Calculated properties

Calculations on Hf substituting for Zr in Zr3Ag3S8 in R-3m (1 in 6) with r2SCAN yield an energy of substitution of -0.01 eV.
Calculations on a neutral copper vacancy (V_Cu) in Sr3Rh2Cu in R-3c (24-atom cell, from the pure elements) with HSE06 (remark: doubtful: it includes the strain energy of another functional's geometry) yield a formation energy E_f of 0.55 eV.
With SevenNet-0 (machine-learned potential), we obtain for CrAu8Ag2 in P-1 (remark: not the ground state) a formation energy per atom of 0.00 eV/atom.
Calculations on the (101) Y2RuF2 surface in I4/mmm (13.5 Å film) with r2SCAN yield a WF of 3.48 eV.
With HSE06, we obtain for the (110) HfIrSn surface in F-43m (11.1 Å film) a calculated band gap of 0.00 eV.
Calculations on the (100) In2Sn5 surface in Immm (8.5 Å film) with GAM (remark: doubtful) yield a density of states N(E) averaged over approximately EF ± 0.2 eV of 0.403 states/eV per atom.
With r2SCAN, we obtain for Th2NBiO in I-4m2 an elastic constant C44 of 28.02 GPa, a Poisson's ratio from the Hill-averaged bulk and shear moduli of 0.294, a polycrystalline longitudinal sound velocity of 3.910 km/s, a shear sound speed (polycrystalline) of 2.112 km/s and a θD^el of 251.4 K.
With PBEsol+DMFT, we obtain for the (110) MnFe3PtNi3 surface in P4mm (3.7 Å film) a calculated band gap of 0.00 eV.
Calculations on neutral antisite indium on the palladium sublattice (In_Pd) (site 4 of 4) in Pd9In2Sb in P4/mmm (24-atom cell) with LDA yield a density of states N(E) averaged over approximately EF ± 0.4 eV of 0.361 states/eV per atom.
With r²SCAN-L, we obtain for the (11-20) Sc4NiCu2Ga surface in R-3m (11.4 Å film) (remark: doubtful: it includes the strain energy of another functional's geometry) a surface energy γ of 1.31 J/m².
Calculations on TiCoSi in P31m with r²SCAN+SOC yield a density of states N(E) averaged over approximately EF ± 0.4 eV of 0.627 states/eV per atom.
Calculations on the (101) ordered LaGa0.8Al0.2 surface in P4/mmm (7.3 Å film) with r²SCAN+SOC yield a WF of 3.29 eV.
Calculations on neutral antisite platinum on the copper sublattice (Pt_Cu) (site 2 of 3) in PtCu6 in R-3m (28-atom cell) with SG4 yield a density of states N(E) averaged over approximately EF ± 0.4 eV of 0.328 states/eV per atom.
With HSE12s, we obtain for a neutral Mg vacancy in MgIrRhAl in F-43m (32-atom cell) a density of states N(E) averaged over approximately EF ± 0.4 eV of 0.288 states/eV per atom.
Calculations on V3GaC in Cmcm with HSE06 (remark: doubtful: it includes the strain energy of another functional's geometry) yield a formation energy per atom of -0.52 eV/atom.
Calculations on the (10-10) ScIrGa surface in P-62m (6.1 Å film) with r²SCAN+SOC yield a WF of 3.69 eV.
With LDA, we obtain for neutral antisite zinc on the magnesium sublattice (Zn_Mg) (site 1 of 2) in ordered Mg0.25Cd0.375Zn0.375O in Pm (32-atom cell, from the pure elements) (remark: doubtful: it includes the strain energy of another functional's geometry) a formation energy E_f of 2.45 eV.
With HSE06, we obtain for a substitutional strontium impurity at the yttrium site (Sr_Y) in YRu2CP in C2/c (1 in 6) a density of states N(E) averaged over approximately EF ± 0.4 eV of 0.296 states/eV per atom.
Calculations on a (110) film of TaPt (about 9 Å thick ({11-22} on the underlying hexagonal axes)) with PBEsol yield a density of states N(E) averaged over approximately EF ± 0.2 eV of 0.790 states/eV per atom.
Calculations on neutral antisite zirconium on the silicon sublattice (Zr_Si) in Zr3MnAl3Si2 in P-62m (27-atom cell) with r2SCAN yield an average displacement of first-nearest-neighbor atoms away from the defect site of 0.070 Å and a greatest distance moved by any host atom of 0.202 Å.
With PBEsol, we obtain for the (001) surface of Zn2WO4 in C2/c (10.8 Å film) (remark: doubtful: the cells may differ in a second way, such as a distortion that only some of them made, so their differences needn't come from the stated change) an EA of 3.56 eV.
Calculations on a neutral interstitial carbon atom (C_i) in TaMo3Ge4Si4 in Pm (24-atom cell) with LAK yield a density of states N(E) averaged over approximately EF ± 0.4 eV of 0.145 states/eV per atom.
With HSE03, we obtain for ScMnGe in P4/nmm a calculated band gap of 0.00 eV.
Calculations on the (010) CaTi2WO8 surface in C2/m (9.6 Å film) with MACE-MPA-0 (machine-learned potential) yield a surface energy γ of 0.81 J/m².
Calculations on ordered Ta0.5Nb0.5Ge2 in C2/m with PET-OMat-S (machine-learned potential) (remark: without LO-TO splitting) yield a highest-frequency Γ mode without LO–TO splitting of 212 1/cm.
With HSE06, we obtain for the (10-10) MgScPd4Ga2 surface in R-3m (3.8 Å film) a WF of 3.66 eV.
Calculations on the (010) BaCu2Te2 surface in Pnma (4.4 Å film) with PBEsol yield an IP of 3.85 eV.
Calculations on the (110) L21 MnRh2Al surface (8.4 Å film) with optB86b-vdW yield a density of states N(E) averaged over approximately EF ± 0.2 eV of 0.888 states/eV per atom, a degree of spin polarisation around EF of 43.90 % and a maximum spin magnetic moment on a single atom of 3.760 μB.
Calculations on the (110) CoNiCu surface in P4mm (3.5 Å film) with r2SCAN yield a density of states N(E) averaged over approximately EF ± 0.2 eV of 0.805 states/eV per atom, a degree of spin polarisation around EF of -62.51 % and a maximum spin magnetic moment on a single atom of 2.075 μB.
Calculations on a sheet of Sn3GeSSe7 in Cm (1 layer) with HISS (remark: doubtful) yield an electron effective mass m* of 0.32 m0.
Calculations on a neutral gold vacancy (V_Au) (next to 8 Au, 2 Ga and 2 Zn) in Au6ZnGa in C2/m (32-atom cell, from the pure elements) with HSE06 (remark: doubtful: it includes the strain energy of another functional's geometry) yield a formation energy E_f of 0.29 eV.
With r2SCAN, we obtain for a neutral N vacancy (site 1 of 5) in AlN in R3m (70-atom cell, N-rich) a formation energy E_f of 6.53 eV.